Calculated properties

CsGeSbI₆ [P3̄1m] by r²SCAN -> conduction-band effective mass 1.01 m0
Mg3MoO6 [C2/m] by LDA -> conduction-band effective mass 1.07 m0
SrCaAs₄O₈ [Cm] by r2SCAN+D3(BJ) (remark: doubtful) -> conduction-band effective mass 1.43 m0
Al2TiO5 [Pnnm], +3% biaxial strain in the (010) plane by GGA-PBEsol -> conduction-band effective mass 2.17 m0